Q: What does PBEsol give for the band of the O-H stretch of hydrogen-bonded OH bonded to Si (the higher in wavenumber of 2 such; one mode per cell) at the reacting site after the step O-MoCl4* + H2O → O-MoCl3(OH)* + HCl (earlier: MoCl5 binds at O-H and loses Cl as HCl) on low-cristobalite SiO2(101) (single-silanol coverage: 4.9 nm⁻²) (1.6 nm² surface cell) (remark: the product may have lower forms)?
A: The mean length of the bonds involved in the stretch is 0.988 angstrom.